Computed values

compound; symmetry; case; functional; remark; ⁶⁹Ga A-tensor eigenvalue of least magnitude [MHz]; middle principal value of A(⁶⁹Ga) by magnitude [MHz]; largest-magnitude principal value of the ⁶⁹Ga hyperfine tensor [MHz]
wurtzite GaN; P63mc; Al on Ga's site next to interstitial N, charge +2, spin 1/2, about C1 symmetry, nucleus: Ga with 4 N at 1.94 to 1.96 Å, 3.95 Å from the atom with the most spin; HSE06; the isotropic part lacks core polarization; -6.82; -8.10; -8.45